First-principles data

When an O atom (bonded to 1 Ga and 2 Zn; 3.46 Å from the defect) at an O vacancy holding one H (charge -1; as H on metal; the missing O was bonded to 1 In and 3 Zn; nearest metals Zn at 1.6 Å, Zn at 1.8 Å, In at 2.0 Å, Zn at 2.1 Å and Zn at 3.5 Å) in amorphous In-Ga-Zn oxide (In:Ga:Zn = 1:1:4) is calculated with HSE06 on r2SCAN geometries (remark: such values missed their lab check; a learned potential made the glass; it may ionize in a larger cell; metals trap two of the electrons, and in HSE06 such forms are almost never as stable as charge +1), the ¹⁷O quadrupole coupling constant (C_Q) is 5.19 MHz.
We ran DFT-r2SCAN on an O atom (bonded to 2 Ga and 2 Zn at 1.91 to 2.04 Å) in amorphous In-Ga-Zn oxide (In:Ga:Zn = 4:2:3) (defect-free, quenched sample 5) (remark: such values missed their lab check; a learned potential made the glass) and found that its ¹⁷O quadrupole coupling constant (C_Q) is -2.29 MHz and its η$_{Q}$ is 0.40.